formula  space group  case  method  remark  result  lab value
AlLiSi  P4/nmm  neutral lithium on the silicon site, 24-atom supercell, referenced to the pure elements  PBE  doubtful: it includes the strain energy of another functional's geometry  formation energy 0.71 eV  -
CaO4S  Pmn2_1  neutral vacancy on the sulfur sublattice, 24-atom supercell, referenced to the pure elements  r2SCAN+D3(BJ)-ATM  doubtful: it includes the strain energy of another functional's geometry  formation energy 14.05 eV  -
BaSr  -  (010) film, about 13 Å thick ({110} on the underlying cubic axes), with K for the outermost Ba  PBEsol  -  mean distance to the nearest neighbour 4.077 Å; height between the outermost atoms 11.41 Å; distance from a replaced site to the nearest atom of the rest of the film 4.244 Å  -
spinel-type AlFe2O4  -  -  PBE  doubtful: it includes the strain energy of another functional's geometry  formation energy -1.79 eV per atom  -
cinnabar HgTe(10-10) surface  P3_121  5.5 Å slab  PBE  -  ionization potential 4.33 eV  HgTe (F-43m): ionisation energy 5.5 eV (photoelectric threshold)
NaTh3  Pm-3m  -  r2SCAN+SOC  doubtful  density of states within about 0.4 eV of the Fermi level 1.303 states/eV per atom  -
MgO2Zn(11-20) surface  P3m1  8.2 Å slab  PBE  doubtful: it includes the strain energy of another functional's geometry  surface energy 1.31 J/m²  -
GaInS2  P6_3mc  two-dimensional (2D) nanosheet, thickness of 2 layers  rVV10  doubtful  electron affinity 5.31 eV  -